DFT results

addition reaction WOF4 + HI → W(OH)F4I in the gas phase / PBE0-D3(BJ)//ωB97X-D3(BJ) (remark: not checked against measurements) / enthalpy of reaction at 298 K 8.6 kJ/mol
gaseous Fe(dmbd)(CO)2, name: dicarbonyl(2,3-dimethylbutadiene)iron / r2SCAN-D4//ωB97X-D3(BJ) (remark: a ground state's spin is unsure) / ΔE_elec(singlet − triplet) -0.12 eV
(0001) surface of β-Si3N4 with NH2 and NH coverages of 6.0 and 6.0 nm⁻², surface N atom (bonded to 2 H, and to C of the adsorbate; accepting an H bond from N; 1.5 Å above the adsorbate-free surface's top heavy atom) beside reacted butanal (turned into C4H10NO (with NH2 from the slab, on Si)), coverage 0.67 per nm² / r2SCAN on r2SCAN+rVV10 geometries (remark: other products may be lower) / ground-state Bader charge of N -1.19 e / q_Bader(N) with the core hole (hole charge included) -1.20 e
non-crystalline InGaZnO4, O atom (neighbours In at 2.04 Å (which has 4 O), In at 2.06 Å (5 O), In at 2.24 Å (6 O); 3.23 Å from the defect) at an O vacancy (charge +1; the missing O was bonded to 3 In and 1 Zn; nearest metals Zn at 1.8 Å, In at 2.0 Å, In at 2.3 Å, In at 2.5 Å and Ga at 3.6 Å) / HSE06 on r2SCAN geometries (remark: a learned potential made the glass; this form is never the stable one in HSE06) / l = 0 component of the spin population in the atom's PAW augmentation sphere 0.005 electrons / n_p↑ − n_p↓ within the atomic PAW sphere 0.058 electrons
rutile TiO2 supercell (8 formula units) with 1 Sr substituting for Ti and 2 F for O, lowest arrangement found, stress-free, space group Imm2, the ideal rutile cell's axes a ≤ b, single domain at 0 K and fixed strain / r2SCAN+rVV10 with PBEsol's Born charges and ε∞ (remark: this method missed its lab check; undoped rutile TiO2 comes out much too soft) / mean static dielectric constant ε_0 33.8 / static k-value in the a direction 35.4 / static dielectric tensor component ε_bb 35.4 / static permittivity ε_c 30.6
a-InGaO (In:Ga = 3:1), O atom (bonded to 4 In; 3.26 Å from the defect) at interstitial H (charge +1; as a hydroxyl; nearest metals In at 2.6 Å, In at 2.6 Å, Ga at 2.8 Å, In at 2.8 Å and In at 3.2 Å) / r²SCAN (remark: not checked against measurements; a learned potential made the glass; includes a lasting rearrangement of the glass; without the cell's charged background, about 0.2 eV higher per unit of positive charge; with the core hole its sign may differ) / initial-state O 1s core-level shift (CLS) from the mean O binding energy in the defect-free film 0.00 eV / initial-state O 1s core-level binding energy shift relative to the same atom in the defect-free structure 0.01 eV
monoclinic Ga2O3, Ga vacancy (VGa), charge -2, spin 1/2, on the Ga site with 4 O at a mean 1.84 Å, about Cs symmetry / HSE06 (remark: the state is in doubt) / total spin-up minus spin-down population of the Ga atoms -0.02 electrons / total spin-up minus spin-down population of the O atoms 1.02 electrons
polar Pca2₁ HfO2 with cation-site fractions of 6.25% Gd and 6.25% Nb, stress-free, one quasi-random Hf28Gd2Nb2O64 cell, uniform polarization reversal with oxygen crossing the cation planes, through Pbcm / r2SCAN+rVV10 (remark: this method missed its lab check; real films switch at far lower fields) / homogeneous-switching coercive field from the path's steepest slope, forward 17.1 MV/cm / backward-switching intrinsic E_c, from the steepest gradient of the energy–polarization path 16.9 MV/cm
reaction Ru(dmpd)2* → Ru(CH3C(CH)CHC(CH2)CH3)(dmpd)* + H* on Ru(0001), dmpd: 2,4-dimethylpentadienyl / harmonic transition-state theory on RPBE//rev-vdW-DF2 (remark: the barrier may be too low, as DFT didn't follow the whole path; no saddle, as the path falls straight to the products; the reactant is unbound in this method, so this means little) / lg(k_fwd/s⁻¹) at 200 °C 8.4 / lg(k_fwd/s⁻¹) at 300 °C 9.2 / lg(k_fwd/s⁻¹) at 400 °C 9.7
silicon (100) surface in the 2×1 reconstruction with one hydrogen atom bonded to each dimer atom, O atom (in C5H9O2; bonded to C, and to Si of the surface; accepting an H bond from O) of reacted acetylacetone (enol) (turned into C5H9O2 (with H from the slab, on Si)), coverage 0.85 per nm² / HSE06 ΔSCF on r2SCAN+rVV10 geometries (remark: other products may be lower) / E_B(O 1s) (adsorbate-free surface E_vac = 0, calibrated to one experimental line) 536.28 eV
baddeleyite-type HfO2, Sc incorporated on the Hf sublattice (ScHf), charge 0, spin 1/2, about C1 symmetry, nucleus: O with 2 Hf at 2.02 to 2.03 Å and 1 Sc at 2.14 Å, 2.75 Å from the atom with the most spin / PBEsol on HSE06 geometries (remark: a lower, rearranged state exists) / ¹⁷O A_iso -3.13 MHz / b(¹⁷O) in A∥ = a + 2b -9.74 MHz / nuclear quadrupole coupling constant of ¹⁷O 1.05 MHz / integrated spin magnetization in the atom's Voronoi volume 0.062 electrons
La6Ge3I5 (C2/m), r2SCAN structure, axes b < c < a / PBEsol + Boltzmann transport with a constant relaxation time (remark: the same calculation in r2SCAN missed its lab check on Hall coefficients for a constant mean free path; without dispersion, so weakly bound layers or chains may lie too far apart; so anisotropic that a polycrystal's value can lie far from the mean) / directionally averaged low-field Hall coefficient R_0 at T = 295 K -22.7 ×10⁻¹⁰ m³/C
a-InZnO (In:Zn = 1:2), O atom (neighbours Zn at 2.00 Å (which has 4 O), In at 2.05 Å (5 O), In at 2.10 Å (5 O); 2.54 Å from the defect) at an O vacancy holding one H (charge +1; as H on metal; the missing O was bonded to 2 In and 2 Zn; nearest metals Zn at 2.0 Å, Zn at 2.1 Å, In at 2.1 Å, In at 2.4 Å and Zn at 3.4 Å) / r²SCAN (remark: such values missed their lab check; a learned potential made the glass) / ¹⁷O quadrupole coupling constant (C_Q) 5.63 MHz / EFG asymmetry parameter η 0.55
hydrogen-passivated silicon (001) 2×1 surface with one buried C atom just under the reaction site, reaction Si2H6(g) + H* → SiH3* + SiH4(g) (exchange with a surface group; the molecule's Si atom gives one of its own H atoms to the leaving group, and takes the surface's) at a surface Si atom, 2.36 nm² cell / transition-state theory on ωB97M-V//r2SCAN+rVV10 with a CCSD(T) cluster correction (remark: not checked against measurements) / lg(k/s⁻¹), adsorbed state → TS, at 800 °C 2.8 / lg(k/s⁻¹), adsorbed state → TS, at 1000 °C 4.3
OH-terminated amorphous Al2O3 (7.2 OH nm⁻²), tricarbonyl(trimethylenemethane)ruthenium adsorbed on a full inhibitor layer of bis(dimethylamino)dimethylsilane (bound by SiMe2(NMe2)2 + H* → SiC4H12N* + C2H7N; 1.8 per nm²), less one molecule per cell,, 1.11 nm² cell / transition-state theory on r2SCAN+rVV10 (remark: not checked against measurements; one patch of a glass that a learned potential made; the slab has a lower form; with estimated vibrations) / Arrhenius activation energy for molecular desorption (250 °C) 0.69 eV / log10 of the desorption prefactor of the molecularly adsorbed species in s⁻¹ at 250 °C 17.6 / log10(k_des/s⁻¹) for molecular desorption at 150 °C 9.3 / log10(k_des/s⁻¹) for molecular desorption at 250 °C 10.9 / log10(k_des/s⁻¹) for molecular desorption at 350 °C 11.9
the gas-phase reaction MoO2Cl2 + C6H5OH → MoO2(OC6H5)Cl + HCl, second reactant: a molecular model of a phenolic hydroxyl; surface modeled: an oxidised carbon mask, or a resist / r2SCAN-D4//ωB97X-D3(BJ) (remark: not checked against measurements) / ΔH‡(298 K) relative to separated reactants on the singlet surface 31.7 kJ/mol
Al(N(CH3)2)(C2H5)* → Al(N(CH3)2)* + C2H5* on the Al-terminated Al3Ta(110) surface / harmonic transition-state theory on r2SCAN+rVV10//rev-vdW-DF2 (remark: the same calculation in rev-vdW-DF2 missed its lab check on barriers; the saddle has no imaginary mode on a rigid slab) / lg(k_fwd/s⁻¹) at 200 °C 2.3 / lg(k_fwd/s⁻¹) at 300 °C 4.4 / lg(k_fwd/s⁻¹) at 400 °C 5.8 / base-10 logarithm of the per-site reverse rate constant in s⁻¹ at 300 °C and unit coverages 12.6
amorphous In-Ga-Zn oxide (In:Ga:Zn = 3:1:1), O atom (bonded to 4 In; 3.99 Å from the defect) at interstitial H (charge +1; as a hydroxyl; nearest metals In at 2.5 Å, In at 2.8 Å, In at 2.9 Å, In at 3.1 Å and In at 3.1 Å) / LAK on r2SCAN geometries (remark: such values missed their lab check; a learned potential made the glass) / ¹⁷O quadrupole coupling constant (C_Q) 2.13 MHz
layer of adsorbed (CH3)3CN on silicon-terminated Mo5Si3 (110), 1.68 nm² cell / rev-vdW-DF2 / work function Φ at 2.4 nm⁻² 3.63 eV / Bader net charge per adsorbed species (mean) at 2.4/nm² -1.32 e / work function Φ at 3.0 nm⁻² 3.48 eV / Bader net charge per adsorbed species (mean) at 3.0/nm² -1.30 e / work function Φ at 3.6 nm⁻² 3.18 eV / Bader net charge per adsorbed species (mean) at 3.6/nm² -1.36 e
Cu (Fm-3m), free-standing 1.86 nm thick (111) film, 9 atomic layers, 300 K, current along [1-21] / PBEsol on rescaled r2SCAN geometries (remark: not checked against measurements) / G_ball/W 26.5 G₀/nm / conductance per unit cross-section in the ballistic limit 1.11 ×10¹⁵ S/m² / conductance per unit cross section relative to bulk in the ballistic limit 0.977 / (σ/τ)/(σ/τ)_bulk at equal constant τ 0.950
Hg2Cd (I4/mmm), r2SCAN structure / LAK (remark: the lattice has imaginary phonons at 295 K in one or more functionals) / ρ₀λ product along a (constant mean free path approximation) 13.4 ×10⁻¹⁶ Ω m² / product of bulk resistivity and electron mean free path for current along c, with constant mean free path 9.49 ×10⁻¹⁶ Ω m² / resistivity times electron mean free path (same λ for all states, from the directional mean of the conductivity) 11.8 ×10⁻¹⁶ Ω m²
decomposition SiCl2CH2CHCH2* → SiClCH2CHCH2* + Cl* over Si-terminated IrSi(011), indexed with b < a < c / harmonic transition-state theory on optB88-vdW//rev-vdW-DF2 (remark: the same calculation in rev-vdW-DF2 missed its lab check on barriers; no saddle was found on the path) / lg(k_fwd/s⁻¹) at 200 °C 11.9 / lg(k_fwd/s⁻¹) at 300 °C 12.2 / lg(k_fwd/s⁻¹) at 400 °C 12.4 / base-10 logarithm of the per-site reverse rate constant in s⁻¹ at 300 °C and unit coverages 8.8
Pb (Fm-3m), slip by 1/2[110] on (001) / RPBE on r2SCAN geometries (remark: not checked against measurements) / γ_us (normal relaxation only) 158 mJ/m²
inward diffusion of F at the Ni/Si-terminated NiSi(111) surface, axes b < a < c, the most weakly bound atom of an adsorbed layer of 5.2 F atoms/nm² (4 per cell), with the others left on the surface, from its most stable site up to 2.15 Å deep to that 2.15 to 4.3 Å deep / rev-vdW-DF2 (remark: not checked against measurements; metastable, as a structure with another adatom moved lies lower) / frequency factor at 300 °C 5.2e+12 s⁻¹
P21/c monoclinic Hf0.5Zr0.5O2 with 3.12% La and 3.12% Sc cation-site substitution and 1.56% compensating O-site vacancies, stress-free, one quasi-random Hf15Zr15LaScO63 cell / LDA (remark: not checked against measurements) / shortest lattice parameter of the pseudocubic cell 5.078 Å / intermediate pseudocubic lattice constant 5.171 Å / length of the longest pseudocubic cell edge 5.238 Å
isolated neutral Ag–Ag diatomic system, lowest electronic state found, relative to the separate atoms / scalar-relativistic r2SCAN (remark: not checked against measurements) / pair potential V(r) at r = 2.4 Å -1.659 eV
one Zr atom on a free-standing 1H-WS2 monolayer with a top-bottom S vacancy pair at the closest possible separation / HSE06+rVV10 on r2SCAN+rVV10 geometries (remark: not checked against measurements) / out-of-plane migration barrier through the layer from the landing site 4.74 eV
unpassivated GaAs(110) surface, reaction MoO2Cl2 → MoO2Cl* + Cl* (dissociative adsorption), 1.35 nm² cell / rev-vdW-DF2//r2SCAN+rVV10 (remark: r2SCAN+rVV10 missed its lab check on barriers) / activation energy from the adsorbed state 0.27 eV / E_TS relative to separated reactants -0.93 eV / energy barrier of the reverse step 0.58 eV
gas-phase reaction Ti(tBu)4 → TiH(tBu)3 + Me2C=CH2 / ωB97M(2)//PBE0-D3(BJ) (remark: not checked against measurements) / enthalpy of activation, ΔH‡, at T = 298 K for one step 163.4 kJ/mol
one Ti atom on free-standing monolayer h-BN with a four-atom hole (one B and its three neighbours) / HSE06+rVV10 on r2SCAN+rVV10 geometries (remark: the same calculation in r2SCAN+rVV10 missed its lab check) / E_ads at the most favorable site, referenced to the isolated atom, positive for binding 2.44 eV / lowest-energy-site energy with respect to an adatom on the pristine monolayer -1.74 eV
gaseous SiH2(NEt2)2⁺, doublet, cation of: bis(diethylamino)silane (BDEAS) / ωB97X-D3(BJ) / bond angle ∠(N–Si–N) 110 deg
monoclinic ZrO2, Co incorporated on the Zr sublattice (CoZr), net spin 4 μB at charge +1 and 5 μB at charge 0 / r²SCAN (remark: the same atoms are lower as another defect; the spin is unsure; from an extrapolated curve; such barriers missed their lab check, and real ones can be far lower) / activation barrier for capture of an electron at charge +1, Marcus model 1.99 eV